Calculated properties

r2SCAN run on TaNiB (space group Pnma) finished: modulus of rigidity (G) = 186 GPa, E-modulus = 461 GPa
r2SCAN+rVV10 with HSE06 band edges run on PrCd(110) on a rhombohedral LaAlO3(10-14) substrate (remark: this method failed a lab check: a barrier's change between two metals on one substrate; 4f levels left out) finished: n-type Schottky barrier height = 0.798 eV, p-type Schottky barrier height = 4.45 eV
r2SCAN run on IrPtBe4 (space group F222) finished: bulk modulus = 206 GPa
r2SCAN+rVV10 run on CaI2(0001)/PbSb2O6(11-20) interface finished: work of interfacial separation = 0.279 J m-2, minimum interfacial distance = 2.19 Å, dipole potential step across the interface = 0.280 eV
HSE06 run on ZnCdOS (space group Pca21) finished: computed direct gap Eg^dir = 2.41 eV, computed E_gap with SO coupling = 2.10 eV
r2SCAN+rVV10 run on YH2(111)/LaVO4(010) interface finished: minimum interfacial distance = 2.20 Å, dipole potential step across the interface = -0.792 eV
r2SCAN run on Sn3In3Pt10(0001) surface (space group R3m) finished: surface energy per unit area = 0.7 J m-2
a learned potential, on a structure that the potential relaxed and DFT didn't run on Ti4Pt3Be5 (space group Amm2) finished: mean atomic volume of the structure optimised with a machine-learned potential and not with DFT = 12.68 Å^3/atom, MLIP formation energy (MLIP-relaxed structure, no DFT relaxation) = -0.588 eV atom⁻¹, MLIP energy above competing phases (MLIP-relaxed structure, no DFT relaxation) = 63 meV/atom
r2SCAN with HSE06 band edges run on Al/InGaAs2(001) Schottky contact (remark: this method failed a lab check: a barrier's change between two contacts on one III–V crystal; this method failed a lab check: a barrier's change between two nitrides or other such compounds on Si or Ge) finished: n-type Schottky barrier height = -0.134 eV, p-type Schottky barrier height = 0.653 eV
r2SCAN+rVV10 run on LaB6(111)/MgBr2(0001) interface (remark: this method failed a lab check: work of separation) finished: work of interfacial separation = 0.256 J m-2
r2SCAN with HSE06 band edges run on Pt3Ni on amorphous HfSiO4 (remark: a learned potential made the glass; doubtful) finished: p-type Schottky barrier height = 3.50 eV
r2SCAN+rVV10 with HSE06 band edges run on PbClF(001) on a ThOTe(001) substrate finished: valence band offset (PbClF relative to ThOTe) = -2.51 eV, conduction band offset (PbClF relative to ThOTe) = 1.24 eV
r2SCAN+rVV10 run on Y2CTe (space group P63/mmc) finished: modulus of rigidity (G) = 63 GPa, E-modulus = 155 GPa
r2SCAN+rVV10 with HSE06 band edges run on WSeS/phosphorene van der Waals heterostructure (remark: this method failed a lab check: barrier for holes) finished: valence band offset (phosphorene relative to WSeS) = 0.524 eV
r2SCAN+rVV10 run on Ti2O(0001)/cubic BN(110) interface finished: minimum interfacial distance = 1.95 Å, dipole potential step across the interface = -0.698 eV
r2SCAN+rVV10 run on Fm-3m MgO(100) on I-42d AgGaTe2(101) finished: work of interfacial separation = 0.286 J m-2, minimum interfacial distance = 2.46 Å, dipole potential step across the interface = -0.484 eV
r2SCAN+rVV10 run on Fm-3m Au(111) on Cmc21 Ge2ON2(100) (remark: this method failed a lab check: work of separation) finished: work of interfacial separation = 1.78 J m-2
r2SCAN+rVV10 run on NaF(100)/LiF(100) interface finished: work of interfacial separation = 0.269 J m-2, minimum interfacial distance = 2.03 Å, dipole potential step across the interface = -0.381 eV
r2SCAN+rVV10 with HSE06 band edges run on TiB2(0001) on an AlN(0001)A substrate (remark: this method failed a lab check: a barrier's change between two metals on one substrate) finished: n-type Schottky barrier height = 2.68 eV, p-type Schottky barrier height = 2.97 eV
r2SCAN+rVV10 run on PbSe(110)/LaYO3(001) interface finished: work of interfacial separation = 1.13 J m-2, minimum interfacial distance = 2.27 Å
r2SCAN+rVV10 run on trigonal Pr2O3(0001)/GaAs(111)B interface finished: work of interfacial separation = 1.06 J m-2, minimum interfacial distance = 1.81 Å, dipole potential step across the interface = -0.742 eV
r2SCAN+rVV10 run on Ag(110)/Cu3AsS4(010) interface (remark: this method failed a lab check: work of separation) finished: work of interfacial separation = 1.17 J m-2
r2SCAN+rVV10 run on LiPb(11-20)/LiBr(100) interface, fit 2 finished: minimum interfacial distance = 3.14 Å, dipole potential step across the interface = 0.424 eV
HSE06+SOC run on In0.8125Ga0.1875As/In0.625Al0.375As0.75Sb0.25 on In0.875Al0.125As(001) finished: conduction band offset (In0.625Al0.375As0.75Sb0.25 relative to In0.8125Ga0.1875As) = 0.517 eV, valence band offset (In0.8125Ga0.1875As relative to In0.625Al0.375As0.75Sb0.25) = -0.0910 eV, computed bandgap of In0.8125Ga0.1875As = 0.351 eV, computed bandgap of In0.625Al0.375As0.75Sb0.25 = 0.777 eV
r2SCAN+rVV10 with HSE06 band edges run on BaZrO3(100) on an YPO4(110) substrate finished: valence band offset (BaZrO3 relative to YPO4) = 1.10 eV, conduction band offset (BaZrO3 relative to YPO4) = -2.09 eV
r2SCAN run on TiMoB4 (space group P6/mmm) finished: D_calc = 6.03 g/cc, E_hull (compound itself excluded from the hull) = 71 meV/atom, atomisation energy per atom = 6.56 eV atom⁻¹, DOS at EF = 0.36 per eV per atom
r2SCAN with HSE06 band edges run on RuO2/Ge(100) Schottky contact (remark: this method failed a lab check: a barrier's change between two nitrides or other such compounds on Si or Ge) finished: n-type Schottky barrier height = 0.244 eV, p-type Schottky barrier height = 0.409 eV
r2SCAN+rVV10 run on FeRh(100)/CdTe(100) interface (remark: this method failed a lab check: work of separation) finished: work of interfacial separation = 2.24 J m-2
r2SCAN+rVV10 run on Ni(001)–tetragonal zirconia-type HfO2(001) interface finished: separation between the metal and substrate slabs = 1.61 Å
r2SCAN+rVV10 run on TiN(100)/CdSnP2(100) interface finished: minimum interfacial distance = 2.57 Å, dipole potential step across the interface = -1.84 eV
HSE06+SOC run on In0.3125Ga0.6875As0.125Sb0.875/In0.125Al0.875Sb on GaSb(001) finished: conduction band offset (In0.125Al0.875Sb relative to In0.3125Ga0.6875As0.125Sb0.875) = 0.697 eV, valence band offset (In0.3125Ga0.6875As0.125Sb0.875 relative to In0.125Al0.875Sb) = 0.321 eV, computed bandgap of In0.3125Ga0.6875As0.125Sb0.875 = 0.333 eV, computed bandgap of In0.125Al0.875Sb = 1.35 eV
r2SCAN run on Al2DySi (space group Cmcm) finished: mean atomic volume = 19 Å^3/atom